Computed values

[PBEsol] TaW₂SnS₈, sheet: unit-cell edge length a = 3.247 Å, cell parameter along the b axis = 11.61 Å, height difference Δz between the highest and lowest atoms = 3.153 Å
[r2SCAN] Mn2CoGa (F-43m), Pd substituting for Co, 1 in 8: unit-cell edge length a = 5.935 Å, ⟨dNN⟩ (dopant site, 8-fold coordination) = 2.632 Å, volume change per atom = 2.155 %
[r2SCAN] monoclinic CrGaF₄ (C2/c), Si_Ga center, 1 in 6: unit-cell edge length a = 12.99 Å, cell parameter along the b axis = 4.911 Å, lattice parameter c = 5.399 Å, ⟨dNN⟩ (dopant site, 4-fold coordination) = 1.981 Å, volume change per atom = 2.305 %
[r2SCAN] monoclinic Cu₂GeTe₃ (Cc): unit-cell edge length a = 7.312 Å, cell parameter along the b axis = 12.69 Å, lattice parameter c = 7.353 Å
[r²SCAN+D3(BJ)] trigonal HfSnS₃Se (P3m1): unit-cell edge length a = 3.680 Å, lattice parameter c = 24.16 Å
[r2SCAN] InGaAl2P4 (R3m): unit-cell edge length a = 3.937 Å, lattice parameter c = 38.74 Å
[r2SCAN] tetragonal Ag₃SnSe₄ (I4̄2m), Cd_Ag center (site 2 of 2), 1 in 12: unit-cell edge length a = 6.032 Å, lattice parameter c = 12.05 Å, ⟨dNN⟩ (dopant site, 4-fold coordination) = 2.657 Å, volume change per atom = 0.773 %
[r2SCAN] Ag2SnBiTe4 (P2/m): unit-cell edge length a = 7.443 Å, cell parameter along the b axis = 4.342 Å, lattice parameter c = 7.547 Å